WC gives cubic MgCoIrSn in F-43m, #216 (-1.5% biaxial strain in the (110) plane) a net magnetic moment μ of 0.05 Bohr magnetons per atom.
DFT-PBEsol predicts that rhombohedral LuZn2SbO6 in R3, #146 has a calculated Eg (direct) of 2.185 eV.
DFT-HSE06 gives hexagonal Ba2PdNiSb2 in P-6m2, #187 (remark: doubtful: the run may have ended in a false, metastable or unconverged electronic or spin state) a lowest zone-centre optic mode frequency (negative when imaginary) of -86.38 cm^-1.
DFT-HSE06 gives UPt2Sn in P63/mmc (+2.4% biaxial strain in the (0001) plane) a calculated bandgap of 0.00 eV. When unstrained UPt2Sn (ZrPt2Al type, P63/mmc) is measured, the band gap is 0 eV (a metal, no gap).